Calculated properties

Within DFT-HSE06, Br6Cl2In2Mn (C2/m) is found to have a largest unsigned sphere-projected magnetic moment among manganese sites of 4.51 Bohr magnetons.
Ag4Ba3Cu2 (C2/m) was studied in DFT-r2SCAN, where its barium 5p occupation number per atom equals 6.0, its normalized first moment of the occupied Ba 5p projected density of states about EF equals -14.16 eV, its copper 3d occupation number per atom equals 9.9, its normalized first moment of the occupied Cu 3d projected density of states about EF equals -2.62 eV, its silver 4d occupation number per atom equals 9.9 and its normalized first moment of the occupied Ag 4d projected density of states about EF equals -5.09 eV.
Within r2SCAN+rVV10, SrP2S6 (C2/c) is found to have a me* (DOS) of 4.9 m₀, an effective density of states in the conduction band at 300 K of 2.7e+20 per cm³, an energy difference between the first and second conduction bands of 0.00 eV, a mh* of 1.4 m₀, a density-of-states mass md* for holes of 2.5 m₀ and a valence-band effective DOS at 300 K of 9.8e+19 per cm³.
KPb2UBr8 (P2/m) was studied in r2SCAN+U, where its magnetic moment equals 0.2 μ_B/atom.